According to r²SCAN+rVV10, PdGe4 (P4/nbm) has a PDOS(EF) of palladium 4d orbitals per eV per atom of Pd of 0.26, a PDOS(EF) of germanium 4s orbitals per eV per atom of Ge of 0.097 and a PDOS(EF) of germanium 4p orbitals per eV per atom of Ge of 0.32.